First-principles data

crystal  case  functional  remark  ε_HOMO of the starting slab relative to the vacuum level [eV]  energy of the slab's lowest unoccupied state relative to the vacuum level before reaction [eV]  E_HOMO − E_vac of the slab after the reaction step with any gaseous product removed [eV]  E_LUMO − E_vac of the slab after reaction, with any gaseous byproduct removed [eV]
NH2-terminated α-cristobalite SiO2(101) (4.9 groups per nm²)  reaction N-H* + SiH2(NEt2)2 → N-SiH2(NEt2)* + HNEt2 (first ligand exchange), 1.63 nm² supercell  r²SCAN+rVV10  the surface is metastable, as it has a lower form  -5.93  -0.50  -4.96  -0.55